With r²SCAN, we obtain for Ca2RhO4 (Cmmm) a ΔH_f of -2.3 eV per atom.

Calculations on dinickel phosphide (Pnma) with r²SCAN yield an imaginary part of the interband dielectric function at 3 eV of 11 and an imaginary part of the interband dielectric function at 5 eV of 7.3.

Calculations on BaVP (P4/nmm) with r2SCAN+rVV10 yield a zz component of the Ba electric-field-gradient tensor in its principal axis system of -13.1 ×10²¹ V/m², an asymmetry parameter of the electric field gradient at Ba of 0.00, a magnitude of C_Q(Ba) of 74.5 MHz, a highest-frequency Ba NQR line of 37.3 MHz, a zz component of the V electric-field-gradient tensor in its principal axis system of 0.46 ×10²¹ V/m² and an asymmetry parameter of the electric field gradient at V of 0.00.

With r2SCAN+rVV10, we obtain for Cs2LiAs (Cmcm) an energy above the convex hull of 0.0 meV/atom, a cohesion energy of 2.16 eV per atom and a density ρ of 3.96 g/cm3.

Calculations on C20H22N2NiO10S2 (P-1) with r2SCAN+rVV10 yield a valence band edge splitting ΔE_v between spin channels of 0.41 eV and an energy of the other spin channel's band edge above the conduction band minimum of 0.03 eV.

Calculations on Sr2Bi2O5 (Ima2) with r2SCAN shifted to the HSE06 gap+SOC yield a refractive index n (λ → ∞) of 2.24, an electronic dielectric constant of 5.03, an index of refraction n for 589 nm light of 2.43, a Δn(λ → ∞) of 0.065, a 589 nm birefringence of 0.124 and a direct absorption onset at α = 1 μm⁻¹ of 2.27 eV.

With r²SCAN, we obtain for Sr2HgOsO6 (R3) an unsigned on-site spin magnetic moment (Os, w/ SOC) of 0.65 Bohr magnetons.

With r2SCAN+rVV10, we obtain for BaZnAl (Cmcm) a bare plasma frequency ω_pl of 3.76 eV, a Fermi-surface rms average of v_F of 5.78 ×10⁵ m/s, an interconnect figure of merit ρλ of 21.0 ×10⁻¹⁶ Ω m², a plasma frequency along the direction where it is lowest of 2.72 eV, a ħω_p (max) of 4.23 eV and a ρλ product along the best axis of 17.7 ×10⁻¹⁶ Ω m².

With r²SCAN, we obtain for magnesium metaphosphate (C2/c) a P 3p orbital occupancy per atom of 1.1, an occupied P 3p band center relative to the valence band maximum of -5.71 eV, an O 2p orbital occupancy per atom of 5.1 and an occupied O 2p band center relative to the valence band maximum of -2.85 eV.

Calculations on Ag2SnCl6 (R-3) with r2SCAN+rVV10 yield a ΔH_f of -1.0 eV per atom.

With r2SCAN+rVV10, we obtain for C18H16AuCl2N2P (P-1) a calculated minimum vertical gap between the valence and conduction bands of 2.87 eV and a calculated energy gap including spin-orbit interaction of 2.83 eV.

Calculations on RbSc(AsO4)F (Pna21) with r2SCAN shifted to the HSE06 gap yield a real part of the refractive index for E ∥ a at 589 nm of 1.65, a b-axis refractive index at 589 nm of 1.66 and a refractive index n in the crystallographic c direction at λ = 589 nm of 1.64.